Task: estimate the rev-vdW-DF2 result for cyclo[C(CH2)CHCHCHCHCH] adsorbed on Mo(110) precovered with 9.1 O per nm² (surface cell area 1.75 nm²).
Answer: net atoms-in-molecules (AIM) charge of the adsorbate -0.84 e, Δφ on adsorption -0.42 eV and top harmonic vibrational frequency of the adsorbed species 3098 cm⁻¹

Task: estimate the RPBE//rev-vdW-DF2 result for Al-terminated Al3Ta(110) with an adlayer of N atoms (surface cell area 1.4 nm²) (remark: not checked against measurements; the surface itself rearranges; at best metastable in rev-vdW-DF2; lies above a mixture of thinner and denser layers in rev-vdW-DF2; may be far too high, as forms that rebuild the surface were set aside).
Answer: E_f per adsorbate at 8.6 nm⁻² (average, referenced to N2(g)) -0.39 eV and E_f per adsorbate at 10.8 nm⁻² (average, referenced to N2(g)) -0.31 eV

Task: estimate the RPBE on rescaled r²SCAN geometries (VASP) result for interstitial N atom at an intrinsic stacking fault (ISF) on (111) in Au in #225 (relative to the most stable bulk site) (remark: not checked against measurements).
Answer: site energy at 3.0 Å from the fault center with 4 Au neighbors -0.044 eV

Task: estimate the HSE06 + Boltzmann transport with a constant mean free path result for NiPdP in P-62m (r2SCAN structure) (remark: the same calculation in r2SCAN missed its lab check).
Answer: 295 K Hall concentration (unsigned, from the mean Hall coefficient) 9.75 ×10²² cm⁻³ and carrier Hall mobility normalised to a mean free path of 1 nm at 295 K 0.444 cm²/(V s)